First-principles data

| Formula | Case | Method | Remark | Bader charge on the sodium (Na) atom at the migration transition state [e] | Total magnetisation at the diffusion saddle point [μB] | Distance between Na and the closest neighboring atom in the activated state of migration [Å] | Deformation energy of the glass at the diffusion transition state [eV] |
|---|---|---|---|---|---|---|---|
| interstitial Na in amorphous MgAl₂O₄ | total charge +1, sample mean over the set of cells | r²SCAN | a learned potential made the glass | 0.84 | 0 | 2.07 | 1.81 |